When a single Ir self-adatom on Ir(111) under 3% biaxial compression is calculated with r²SCAN+rVV10, the distance to the nearest Ir atom (at its lowest site) is 2.47 Å, the height above the clean surface's outermost atom (at its lowest site) is 2.01 Å, the Bader charge (at its lowest site) is -0.04 e, the magnitude of its Hirshfeld spin moment (at its lowest site) is 0.50 μB and the energy in the hcp hollow less that in the fcc hollow is 0.084 eV.
We ran PBEsol at r²SCAN's lattice on P on Si's site next to interstitial H in 4H-SiC (space group P63mc) (4H polytype, charge 0, Cs symmetry, local vibrational mode: the highest of 5) and found that its harmonic wavenumber is 1482 cm-1.
We ran HSE06 ΔSCF on r²SCAN geometries on a Ga atom (with a share of the trapped electrons; neighbours O at 1.83, 1.92 and 1.92 Å; nearest metal Zn at 2.57 Å; 4.31 Å from the defect) at interstitial H (charge -1; as a hydroxyl; nearest metals Zn at 2.4 Å, Zn at 2.5 Å, In at 2.7 Å, Zn at 2.8 Å and Zn at 3.3 Å) in amorphous InGaZnO_x (In/Ga/Zn molar ratio 1/1/2) (remark: not checked against measurements; a learned potential made the glass; metals trap two of the electrons, and in HSE06 such forms are almost never as stable as charge +1; includes a lasting rearrangement of the glass; without the cell's charged background, about 0.2 eV higher per unit of positive charge) and found that its core-level Ga 2p binding-energy shift (relative to its element's mean in the defect-free film) is -0.53 eV.
When an In atom (bonded to 5 O; 3.58 Å from the defect) at an O vacancy holding two H (charge 0; as two H on metals; the missing O was bonded to 2 Ga and 1 Zn; nearest metals Zn at 1.8 Å, Ga at 2.0 Å, Ga at 2.2 Å, In at 3.6 Å and Zn at 3.7 Å) in amorphous InGaZnO4 (cooled at 270 K/ps) is calculated with DFT (r2SCAN) (remark: such values missed their lab check, which had only other elements; a learned potential made the glass; includes a lasting rearrangement of the glass), the quadrupole coupling C_Q of ¹¹⁵In is 211 MHz and the field-gradient asymmetry η is 0.17.
We ran r²SCAN+rVV10 on the reaction GeCl2(g) → GeCl2* (addition to dangling bonds; the Ge atom bridges the two sites) at two bonded surface atoms (bare Si and bare Si) on otherwise H-terminated Si(110) (slab model with a 1.25 nm² lateral cell) and found that its zero-point correction to the activation barrier (from the adsorbed state) is 0.00 eV, its zero-point correction to the transition-state energy (relative to the separated reactants) is 0.02 eV and its zero-point correction to the reaction energy (from the separated reactants to the product) is 0.06 eV.
We ran RPBE on HCl adsorbed on bare Ru(0001) (coverage 0.99 per nm², intact) (remark: the same calculation in r2SCAN+rVV10 missed its lab check; at best metastable, as a reacted form is lower in r2SCAN+rVV10) and found that its adsorption energy (negative if bound) is -0.03 eV.
We ran r²SCAN + harmonic transition-state theory on a defect-free In-O bonding site near the interface of an a-SiO2 film on a-InGaZnO4 (model 2) (0.2 Å into the amorphous SiO2 from interface 2, total charge 0, reaction: In-O + H2 → In-H + H-O) (remark: one path at one site in one model; may include a change elsewhere in the stack; only H's modes are counted; no tunnelling; not checked against measurements) and found that its kinetic isotope effect on the forward rate, hydrogen over deuterium (at 125 °C) is 1.6, its kinetic isotope effect on the forward rate, hydrogen over deuterium (at 400 °C) is 1.8, its kinetic isotope effect on the reverse rate, hydrogen over deuterium (at 125 °C) is 2.5 and its kinetic isotope effect on the reverse rate, hydrogen over deuterium (at 400 °C) is 1.9.
We ran ωB97M-V//r²SCAN+rVV10 on the etch reaction AlF3(s) + NH3(g) → AlF3(NH3)(g) of AlF3 in its bulk form (space group R-3c) (remark: only r2SCAN+rVV10 has a lab check's verdict) and found that its overall reaction energy per atom removed is 1.46 eV.